Calculated properties

Within PBEsol ΔSCF on r2SCAN geometries, a Ti atom (bonded to 5 N at 2.05 to 2.16 Å and 1 O at 2.18 Å; bonded to the added O; 2.4 Å into the electrode from the electrode's outer plane that the polarization points towards) at O on N's site (1.2 Å into the electrode from the electrode's outer plane that the polarization points towards) in a stack of orthorhombic Hf$_{0.5}$Zr$_{0.5}$O$_{2}$ sandwiched between two TiN(111) electrodes (remark: atoms' shifts narrowly missed their lab check; one small model of the interface; the stack's own moments are left out) is found to have a Ti 2p BE shift vs. the same atom without the defect of 0.05 eV, a contribution of initial-state effects to the titanium 2p XPS shift compared with the same atom without the defect of 0.14 eV and a final-state term of ΔE$_{B}$(Ti 2p) relative to the same atom in the defect-free model of -0.09 eV.

Within HSE06, ZrO$_{2}$ in the P21/c phase with Ce/(total cations) = 12.5% and the dopants filling adjacent cation sheets one at a time perpendicular to the polar cell's a axis (Zr$_{28}$Ce$_{4}$O$_{64}$ periodic cell, no epitaxial constraint, relaxed lattice) (remark: not checked against measurements) is found to have a shortest axis of the pseudocubic unit cell of 5.205 Å, a median of the three pseudocubic lattice parameters of 5.228 Å and a length of the longest pseudocubic cell edge of 5.374 Å.

An O atom (in C2F3O2; bonded to C; accepting an H bond from O) of reacted CF3COOH (split into C2F3O2 (on Cu) and H (on O)) on pristine Cu$_{2}$O(111) (coverage 0.81 × 10¹⁴ cm⁻²) was studied in HSE06 ΔSCF on r2SCAN+rVV10 geometries (remark: its lab check passed, but had no case like this; another termination may be more stable; the surface is metastable, as it has a lower form; includes a rearrangement of the slab; other products may be lower; less sure, as electrons probably drifted into a level that the hole pulls down), where its O 1s binding energy (referenced to the vacuum level of the adsorbate-free surface, calibrated to one measured line) equals 537.05 eV and its O 1s binding energy shift relative to the substrate peak equals 1.38 eV.

Within r2SCAN + T-matrix and Boltzmann transport, the point defect N$_{O}$ in bixbyite In$_{2}$O$_{3}$ (space group #206) (-1 charge state, excluding phonon scattering by free carriers) (remark: this method missed its lab check on dopants that give free carriers; the defect's scattering is probably a little low) is found to have a defect concentration at which κ$_{latt}$(300 K) is 10% below its defect-free value of 7.6e+20 cm^-3.

Within PBEsol ΔSCF on r2SCAN+rVV10 geometries, a surface O atom (bonded to 3 Hf; 3.3 Å below the adsorbate-free surface's top heavy atom; one of 2 alike) beside intact adsorbed SiMe3(OMe) on HfO$_{2}$($\bar{1}$11) (monoclinic, fluorinated, F coverage 18.3 nm⁻²) (coverage 0.76 × 10¹⁴ cm⁻²) (remark: its lab check passed, but had no case like this; the surface is metastable, as it has a lower form; a bond of the surface opens) is found to have an O 1s binding energy (referenced to the vacuum level of the adsorbate-free surface, calibrated to one measured line) of 537.40 eV and an O 1s binding energy shift relative to the substrate peak of -0.43 eV.

inward hopping of H atoms at the NiSi(010) surface with Ni/Si termination (axes b < a < c, the most weakly bound atom of an adsorbed layer of 10.4 H atoms/nm² (6 per cell), with the others left on the surface, from its most stable site on the surface to that up to 2.15 Å deep, no tunneling) was studied in BEEF-vdW + harmonic transition-state theory on rescaled rev-vdW-DF2 geometries and vibrations (remark: not checked against measurements), where its log₁₀ k (T = 200 °C, k in s⁻¹) equals 1.1, its log₁₀ k (T = 300 °C, k in s⁻¹) equals 3.1 and its log₁₀ k (T = 400 °C, k in s⁻¹) equals 4.6.

The O$_{i}$–V$_{Si}$ pair in tetragonal LaSi$_{2}$ (space group #141) was studied in RPBE (remark: not checked against measurements), where its formation energy relative to the most stable O site in the extreme La-rich limit, where a native defect has zero formation energy equals 0.00 eV, its formation energy relative to the most stable O site in the extreme Si-rich limit, where a native defect has zero formation energy equals 0.99 eV and its E$_{f}$ − E$_{f}$,min for O sites at mid-range chemical potentials equals 0.43 eV.

The etch step (*O)SiF3 + Cl2(g) → *OCl + SiClF3(g) (Cl2 breaking the last Si-O back bond; once the site has reacted with 3 HF) on bare α-quartz SiO$_{2}$(0001) reconstructed into surface Si–O–Si bridges (1.44 nm² supercell) was studied in HSE06-D3(BJ)//r2SCAN+rVV10 (remark: one edge is a state of the slab's back), where its E$_{LUMO}$ − E$_{vac}$ of the slab (after the step, any gaseous product desorbed) equals -3.01 eV.

Within r2SCAN, an O atom (bonded to 3 In; 3.91 Å from the defect) at interstitial H (charge -1; as H on metal; nearest metals In at 1.9 Å, In at 2.0 Å, Ga at 2.7 Å, In at 3.2 Å and In at 3.2 Å) in amorphous indium gallium oxide with an atomic In:Ga ratio of 3:1 (remark: such values missed their lab check; a learned potential made the glass; usually not the lowest form at this charge; includes a lasting rearrangement of the glass) is found to have an electric quadrupole coupling constant C_Q of the O-17 nucleus of 3.90 MHz and a quadrupolar asymmetry of 0.58.

the Ga_Si substitutional defect near the Si$_{3}$N$_{4}$/Al$_{0.25}$Ga$_{0.75}$N interface, polar-face model (Al$_{0.25}$Ga$_{0.75}$N(0001) metal face/a-Si$_{3}$N$_{4}$ interface 1, 1.9 Å into the Si$_{3}$N$_{4}$, at a site bonded to 4 N) was studied in HSE06 (remark: one site in one model; a metastable level; the defect moves or rebonds away from this site; this method missed its lab check), where its E(0/-1) − E$_{V}$, with E$_{V}$ of Al$_{0.25}$Ga$_{0.75}$N equals 1.09 eV, its E$_{CBM}$(Al$_{0.25}$Ga$_{0.75}$N) − ε(0/-1) equals 2.63 eV, its defect level (0/-1) above E$_{V}$ of a-Si$_{3}$N$_{4}$ equals 0.43 eV and its conduction band minimum of amorphous Si$_{3}$N$_{4}$ minus the (0/-1) charge transition level equals 4.01 eV.

the aqueous cleavage of the Si-O bond of SiH(CH3)2-OSiH3 (a cluster model of a silylated oxide or low-k film) by water (helped by H3PO4) (3 further explicit waters, etchant at 1 mol/L, associative path) was studied in r2SCAN-D4/SMD//B3LYP-D4 (remark: this method missed its lab check), where its G(reactant complex) − G(separated reactants) at 25 °C equals 19.8 kJ/mol, its Gibbs activation energy ΔG‡ of TS1 measured from the separate reactants (2 H transfers with formation of the Si-O bond, 25 °C) equals 92.5 kJ/mol, its G(adduct intermediate) − G(separated reactants) at 25 °C equals 91.7 kJ/mol and its Gibbs free energy of the product complex relative to the separated reactants at 25 °C equals 29.5 kJ/mol.

Hf on Al's site next to interstitial H in alpha-Al2O3 (space group R-3c) (charge -1, spin 1/2, about C1 symmetry, nucleus: Al with 6 O at 1.83 to 1.98 Å, 3.66 Å from the atom with the most spin) was studied in DD-PBE0 on HSE06 geometries (remark: the isotropic part lacks core polarization), where its isotropic component of the aluminum-27 hyperfine interaction equals 18.5 MHz and its ²⁷Al dipolar hyperfine coupling b (A$_{∥}$ = a$_{iso}$ + 2b) equals 0.83 MHz.

Within r2SCAN with half a core hole, an O atom (neighbours Zn at 1.88 Å (which has 4 O), In at 2.09 Å (5 O), In at 2.13 Å (6 O); 3.49 Å from the defect) at an O vacancy (charge +2; the missing O was bonded to 3 In; nearest metals In at 2.1 Å, In at 2.5 Å, In at 2.8 Å, Zn at 3.0 Å and Zn at 3.3 Å) in amorphous indium zinc oxide with an atomic In:Zn ratio of 2:1 (1 eV broadening, energies calibrated against the measured ZnO peak) (remark: not checked against measurements; a learned potential made the glass; includes a lasting rearrangement of the glass) is found to have a maximum cross-section σ$_{max}$ of the 1st of 4 O K-edge absorption peaks of 0.88 Mb, an O K-edge absorption cross section at the 2nd of 4 peaks of 0.95 Mb, an O K-edge XAS peak height (absolute cross section, 3rd of 4 peaks) of 0.56 Mb and an O K-edge absorption cross section at the 4th of 4 peaks of 0.52 Mb.

an O vacancy near the interface of SiO2 on the polar faces of 4H-SiC (1.2 Å into the amorphous SiO2 from interface 2, the C face, (000-1), of 4H-SiC against SiO2, total charge 0, reaction: among the atoms of Si-Si + H2, a step that breaks H-H and forms Si-H and Si-H) was studied in r2SCAN (remark: one path at one site in one model; a more direct path may be much lower; not checked against measurements), where its saddle-point energy relative to the neutral site and H$_{2}$ at infinite separation equals 0.80 eV.

Within LC-ωPBE-D3(BJ)/SMD//B3LYP-D4, the aqueous cleavage of the Si-N bond of Si(OH)3-N(SiH3)2 (a cluster model of silicon nitride) by water (helped by acetic acid) (3 further explicit waters, etchant at 1 mol/L, associative path) (remark: this method missed its lab check; in ωB97M-V/SMD it lies below a neighboring minimum, so is no barrier from that side) is found to have a G(TS2) − G(separated reactants) for Si–N bond breaking with H transfer at 25 °C of 45.9 kJ/mol.

interstitial H near the interface of HfO2 on GaN(0001) (2.5 Å into the GaN from interface 1, the Ga face, (0001), of GaN against HfO2, bonded to 1 N at charge +1, bonded to 3 Ga at charge -1) was studied in HSE06 (remark: one site in one model; this method missed its lab check), where its isotropic H-1 hyperfine coupling constant of the atom with the largest spin density, charge state 0 equals 1181.6 MHz.

Within rev-vdW-DF2, the elementary step CH$_{3}$NCH$_{2}$* + * → CH$_{2}$NCH$_{2}$* + H* on Pt(111) is found to have a stretched C-H bond length in the TS geometry (bond breaking) of 1.56 Å, a modulus of the imaginary harmonic frequency of the transition structure on a rigid slab of 724 cm⁻¹, a q$_{Bader}$(ads) at the TS of 0.04 e and a zero-point energy correction to the forward activation energy of -0.16 eV.

Within HISS, the point defect Cr$_{Zn}$ in zincblende ZnSe (total magnetization (μB): 4 for q = 0, 5 for q = -1) (remark: such values missed their lab check) is found to have an emission bandwidth at 0 K for hole capture by a center of charge -1 of 0.15 eV.

A C atom (in C3H7O; bonded to H, O and 2 C) of the adsorbed product of the step Ti(OiPr)4 → Ti(OiPr)3* + OiPr* on pristine TiN(100) (coverage 0.86 × 10¹⁴ cm⁻²) was studied in RPBE ΔSCF on r2SCAN+rVV10 geometries (remark: its lab check passed, but had no case like this; not fully relaxed in its magnetic state; the product may have lower forms; the hole is probably overscreened in this small cell), where its C 1s BE (vs. E$_{F}$, one-point calibration to experiment) equals 287.38 eV.

Within harmonic transition-state theory on rev-vdW-DF2, the reaction SiH3CH3* → CH3* + SiH3* on Si-terminated C54-TiSi2(111) precovered with 4.4 CH3CH(CH3)O per nm² (1.36 nm² cell) (remark: this method missed its lab check on clean surfaces' barriers; the layer has a lower arrangement that the search missed; the surface itself rearranges; counts from the reactant's rearranged layer; the top may be too high, as its layer is in a higher form than the reactant's; the search may have missed a lower arrangement of the layer) is found to have a log₁₀ of the reaction probability per gas-surface collision at 300 °C, without blocking by the layer of -20.5.

Within HSE06, the La$_{Hf}$–H$_{i}$ pair in ordered Hf$_{0.5}$Zr$_{0.5}$O$_{2}$ (space group #7) (polar orthorhombic phase, Hf and Zr in alternate (001) planes, charge +1, spin 1/2, about C1 symmetry, nucleus: La with 8 O at 2.30 to 2.94 Å and 1 H at 2.92 Å, part of the defect, 2.31 Å from the atom with the most spin) (remark: a lower, rearranged state exists) is found to have a Voronoi spin population of the atom of 0.031 electrons, a s-orbital spin population in the atom's PAW sphere of 0.004 electrons, a p-projected spin magnetization within the atom's PAW sphere of 0.019 electrons, an integrated d spin density inside the atomic PAW sphere of 0.006 electrons and a f-electron spin density integrated over the atomic PAW sphere of 0.005 electrons.

Within LAK ΔSCF on r2SCAN geometries, an O atom (of a hydroxyl; neighbours Zn at 2.06 Å (which has 4 O), In at 2.08 Å (5 O), Zn at 2.26 Å (5 O); H at 1.039 Å; 1.04 Å from the defect) at an O vacancy holding two H (charge +2; as one H on metal and a hydroxyl; the missing O was bonded to 3 In and 1 Zn; nearest metals In at 2.0 Å, Zn at 2.3 Å, In at 2.4 Å, In at 2.8 Å and Zn at 2.8 Å) in amorphous In-Ga-Zn oxide (In:Ga:Zn = 2:1:3) (remark: a learned potential made the glass; without the cell's charged background, about 0.2 eV higher per unit of positive charge) is found to have an E$_{B}$(O 1s) − ⟨E$_{B}$(O 1s, defect-free film)⟩ of 1.21 eV.

Within r2SCAN, the Be$_{B}$–Mg$_{B}$ pair in cubic BN (space group #216) (ground-state configuration in each charge state) (remark: not checked against measurements) is found to have a trap level E$_{t}$ − E$_{v}$ (0/1−) of 0.29 eV, a pressure coefficient of the (0/-1) transition level relative to the valence band maximum of 1 meV/GPa and a d(E$_{C}$ − E$_{T}$)/dp, 0/-1 level of 2 meV/GPa.

A C atom (bonded to H, O and 2 C) of intact adsorbed AlMe2(OiPr) on Si(100)-(2×1) with every dimer capped by one NH$_{2}$ and one H, the NH$_{2}$ groups aligned on one side of the row (coverage 0.85 × 10¹⁴ cm⁻²) was studied in HSE06 ΔSCF on r2SCAN+rVV10 geometries (remark: not checked against measurements), where its C 1s core-level shift with respect to C bound to H, O and 2 C in gas-phase dimethylaluminum isopropoxide equals -1.83 eV.